Computed values

| formula | symmetry | functional | remark | highest-frequency Γ mode without LO–TO splitting [cm-1] |
|---|---|---|---|---|
| lithium tetraiodoaluminate | I-4, no. 82 | Hartree-Fock+SOC | without LO-TO splitting | 338 |